DD-PBE0 on HSE06 geometries predicts that Au replacing Si (Au_Si) in 4H-carborundum (4H polytype, charge +1, spin 1, on the hexagonal site of Si, about Cs symmetry, nucleus: C with 3 Si at 1.86 Å and 1 Au at 2.12 Å, 3.47 Å from the atom with the most spin) (remark: the ground state is unsure) has an isotropic ¹³C hyperfine coupling constant of 15.6 MHz, a b(¹³C) (where A∥ = a + 2b) of 16.5 MHz and a spin density integrated over the atom's Voronoi cell of 0.369 electrons.